| compound | symmetry | case | theory | remark | near-Fermi-level density of states (DOS, window half-width ≈ 0.4 eV) [states/eV per atom] |
|---|---|---|---|---|---|
| Ag2GaAl6 | C2/m | - | HSE06 | - | 0.353 |
| Mg2Sn5 | P4/mbm | Sn-site Pb (PbSn) (site 1 of 2), 5% Pb substitution | r2SCAN-L | doubtful | 0.474 |